DFT results

tetragonal Hf$_2$MoN$_5$Ti$_2$ (#107); PET-OMat-S (machine-learned potential); volume per atom: 10.7 Å^3/atom
monoclinic GeO$_8$Si$_2$Sn (#6); MACE-MPA-0 (machine-learned potential); volume per atom: 9.5 Å^3/atom
orthorhombic Cl$_2$Cu$_3$P$_2$Ta (#42), at 3 GPa; PET-OMAD-S (machine-learned potential); volume per atom: 18.0 Å^3/atom
monoclinic FeKSSe (#9), +2.4% biaxial strain in the (001) plane; MACE-MPA-0 (machine-learned potential) (remark: not the ground state); volume per atom: 26.2 Å^3/atom